First-principles data

[LAK on r2SCAN geometries] amorphous InGaZnO4, O atom (bonded to 3 Ga at 1.86 to 2.00 Å), defect-free, quenched sample 4 (remark: such values missed their lab check; a learned potential made the glass): ¹⁷O quadrupole coupling constant (C_Q) = 3.37 MHz